Simulation summary

1. SnC₂N₂Se₂ (space group P1̄): LAK electron band mass 1.15 m₀